Computed values

crystal & space group & functional & softest optical mode frequency at q = 0 in GGA-PBEsol (negative if unstable) [1/cm] & highest zone-centre vibrational frequency in PBEsol neglecting LO–TO splitting [1/cm] & PBEsol-calculated frequency of the lowest-lying cell-doubling phonon (negative for an unstable mode) [1/cm] & highest phonon frequency calculated with PBEsol [1/cm] \\
\hline
AlNi$_4$Si$_3$ & P$\bar{6}$m2 & PBEsol, harmonic & 65 & 406 & -6 & 434 \\